At the DFT-PBEsol level, F6 Ga1 In1 Mn1 (P312, trigonal) shows an elastic modulus C33 of 34.48 GPa, an elastic modulus C44 of 10.06 GPa, a largest atomic spin magnetic moment of 4.352 μ_B, a polycrystalline Poisson's ratio ν (Hill average) of 0.360, a polycrystalline longitudinal elastic wave velocity v_l of 3.628 km/s and an aggregate shear-wave velocity V_S of 1.698 km/s.

According to DFT-HSE06, Al4 Cu1 Ru3 (P4/mmm, tetragonal) has an elastic modulus C33 of 316.6 GPa, an elastic modulus C44 of 116.0 GPa and a polycrystalline Poisson's ratio ν (Hill average) of 0.253.

At the DFT-PBEsol level, Al2 In3 Ti3 (P6̄2m, hexagonal) shows an elastic modulus C33 of 181.2 GPa, an elastic modulus C44 of 94.96 GPa, a polycrystalline Poisson's ratio ν (Hill average) of 0.228, a polycrystalline longitudinal elastic wave velocity v_l of 5.521 km/s, an aggregate shear-wave velocity V_S of 3.278 km/s and a Debye temperature from elastic wave velocities of 411.5 K.

At the DFT-PBEsol level, Cu1 Hf5 Zn4 (P4/mmm, tetragonal) shows an elastic modulus C33 of 155.4 GPa, an elastic modulus C44 of 73.99 GPa, a polycrystalline Poisson's ratio ν (Hill average) of 0.347, a polycrystalline longitudinal elastic wave velocity v_l of 3.992 km/s, an aggregate shear-wave velocity V_S of 1.931 km/s and a Debye temperature from elastic wave velocities of 250.8 K.

According to DFT-PBEsol, Ag2 Ca1 Ga1 S4 (I4̄2m, tetragonal) has an elastic modulus C33 of 79.29 GPa, an elastic modulus C44 of 12.72 GPa, a polycrystalline Poisson's ratio ν (Hill average) of 0.355, a polycrystalline longitudinal elastic wave velocity v_l of 4.345 km/s, an aggregate shear-wave velocity V_S of 2.058 km/s and a Debye temperature from elastic wave velocities of 253.4 K.

According to DFT-PBEsol, La2CoPdC (P4/mmm) has an elastic modulus C33 of 308.4 GPa, an elastic modulus C44 of 15.34 GPa and a polycrystalline Poisson's ratio ν (Hill average) of 0.341.

At the DFT-PBEsol level, Ca1 In3 Sc2 (P4/mmm, tetragonal) shows an elastic modulus C33 of 67.60 GPa, an elastic modulus C44 of 52.72 GPa and a polycrystalline Poisson's ratio ν (Hill average) of 0.324.

According to DFT-PBEsol, La4AgIn (P4/mmm) has an elastic modulus C33 of 30.35 GPa, an elastic modulus C44 of 20.34 GPa, a polycrystalline Poisson's ratio ν (Hill average) of 0.296, a polycrystalline longitudinal elastic wave velocity v_l of 2.691 km/s, an aggregate shear-wave velocity V_S of 1.448 km/s and a Debye temperature from elastic wave velocities of 156.2 K.

According to DFT-PBEsol, Mo3 Sb2 V3 (R32, rhombohedral) has an elastic modulus C33 of 349.1 GPa, an elastic modulus C44 of 118.9 GPa, a polycrystalline Poisson's ratio ν (Hill average) of 0.284, a polycrystalline longitudinal elastic wave velocity v_l of 6.263 km/s, an aggregate shear-wave velocity V_S of 3.442 km/s and a Debye temperature from elastic wave velocities of 460.4 K.

At the DFT-PBEsol level, Br6 Se1 Tl2 (I4/m, tetragonal) shows an elastic modulus C33 of 26.27 GPa, an elastic modulus C44 of 3.79 GPa, a polycrystalline Poisson's ratio ν (Hill average) of 0.378, a polycrystalline longitudinal elastic wave velocity v_l of 2.059 km/s, an aggregate shear-wave velocity V_S of 0.912 km/s and a Debye temperature from elastic wave velocities of 98.82 K.

At the DFT-PBEsol level, Cu3 Pt12 W1 (P4/mmm, tetragonal) shows an elastic modulus C33 of 348.6 GPa, an elastic modulus C44 of 117.8 GPa and a polycrystalline Poisson's ratio ν (Hill average) of 0.347.

At the DFT-PBEsol level, Mo1 Nb6 Ru1 (I4/mmm, tetragonal) shows an elastic modulus C33 of 346.9 GPa, an elastic modulus C44 of 73.93 GPa, a polycrystalline Poisson's ratio ν (Hill average) of 0.327, a polycrystalline longitudinal elastic wave velocity v_l of 5.894 km/s, an aggregate shear-wave velocity V_S of 2.990 km/s and a Debye temperature from elastic wave velocities of 390.9 K.

At the DFT-PBEsol level, Ba1 Cu1 Mg1 (P4/nmm, tetragonal) shows an elastic modulus C33 of 17.76 GPa, an elastic modulus C44 of 13.03 GPa, a polycrystalline Poisson's ratio ν (Hill average) of 0.250, a polycrystalline longitudinal elastic wave velocity v_l of 2.783 km/s, an aggregate shear-wave velocity V_S of 1.608 km/s and a Debye temperature from elastic wave velocities of 174.3 K.

According to DFT-PBEsol, Au2 In1 Zr2 (P4₂/mnm, tetragonal) has an elastic modulus C33 of 230.1 GPa, an elastic modulus C44 of 70.29 GPa, a polycrystalline Poisson's ratio ν (Hill average) of 0.308, a polycrystalline longitudinal elastic wave velocity v_l of 4.388 km/s, an aggregate shear-wave velocity V_S of 2.313 km/s and a Debye temperature from elastic wave velocities of 284.4 K.

At the DFT-PBEsol level, Au3 Bi2 Fr1 K2 (R3̄m, rhombohedral) shows an elastic modulus C33 of 33.55 GPa, an elastic modulus C44 of 15.02 GPa, a polycrystalline Poisson's ratio ν (Hill average) of 0.277, a polycrystalline longitudinal elastic wave velocity v_l of 2.033 km/s, an aggregate shear-wave velocity V_S of 1.129 km/s and a Debye temperature from elastic wave velocities of 117.8 K.

At the Hartree-Fock level, Mo1 O6 Y3 (R3̄, rhombohedral) shows an elastic modulus C33 of 219.9 GPa, an elastic modulus C44 of 73.39 GPa, a largest atomic spin magnetic moment of 2.228 μ_B and a polycrystalline Poisson's ratio ν (Hill average) of 0.300.

At the DFT-r2SCAN level, Ag1 Y5 (P4/mmm, tetragonal) shows an elastic modulus C33 of 58.79 GPa, an elastic modulus C44 of 28.92 GPa, a polycrystalline Poisson's ratio ν (Hill average) of 0.297, a polycrystalline longitudinal elastic wave velocity v_l of 3.720 km/s, an aggregate shear-wave velocity V_S of 1.999 km/s and a Debye temperature from elastic wave velocities of 213.2 K.

At the DFT-PBEsol level, Mo3 Ta2 (P4/mmm, tetragonal) shows an elastic modulus C33 of 435.8 GPa, an elastic modulus C44 of 83.60 GPa, a polycrystalline Poisson's ratio ν (Hill average) of 0.321, a polycrystalline longitudinal elastic wave velocity v_l of 5.410 km/s, an aggregate shear-wave velocity V_S of 2.776 km/s and a Debye temperature from elastic wave velocities of 366.3 K.

At the rVV10 level, Ga1 In7 S3 Se5 (P3m1, trigonal) shows an elastic modulus C33 of 40.43 GPa, an elastic modulus C44 of 7.96 GPa and a polycrystalline Poisson's ratio ν (Hill average) of 0.298.

At the DFT-PBEsol level, Hf3 N8 Ti1 Zr4 (P3m1, trigonal) shows an elastic modulus C33 of 566.0 GPa, an elastic modulus C44 of 116.5 GPa and a polycrystalline Poisson's ratio ν (Hill average) of 0.256.

At the DFT-PBEsol level, Au1 In2 La3 Mg3 (P6̄2m, hexagonal) shows an elastic modulus C33 of 77.92 GPa, an elastic modulus C44 of 39.15 GPa, a polycrystalline Poisson's ratio ν (Hill average) of 0.308, a polycrystalline longitudinal elastic wave velocity v_l of 3.599 km/s, an aggregate shear-wave velocity V_S of 1.895 km/s and a Debye temperature from elastic wave velocities of 211.4 K.

At the DFT-r2SCAN level, Pd5 Sn1 (R32, rhombohedral) shows an elastic modulus C33 of 267.8 GPa, an elastic modulus C44 of 35.23 GPa, a polycrystalline Poisson's ratio ν (Hill average) of 0.381, a polycrystalline longitudinal elastic wave velocity v_l of 4.495 km/s, an aggregate shear-wave velocity V_S of 1.974 km/s and a Debye temperature from elastic wave velocities of 265.4 K.

According to DFT-PBEsol, Al2 La3 Mg1 (P3̄m1, trigonal) has an elastic modulus C33 of 107.2 GPa, an elastic modulus C44 of 23.52 GPa, a polycrystalline Poisson's ratio ν (Hill average) of 0.254, a polycrystalline longitudinal elastic wave velocity v_l of 4.061 km/s, an aggregate shear-wave velocity V_S of 2.333 km/s and a Debye temperature from elastic wave velocities of 256.1 K.

At the DFT-PBEsol level, Ag1 Mg1 Rb1 Te2 (I4̄m2, tetragonal) shows an elastic modulus C33 of 35.82 GPa, an elastic modulus C44 of 7.98 GPa, a polycrystalline Poisson's ratio ν (Hill average) of 0.298, a polycrystalline longitudinal elastic wave velocity v_l of 2.717 km/s, an aggregate shear-wave velocity V_S of 1.458 km/s and a Debye temperature from elastic wave velocities of 154.7 K.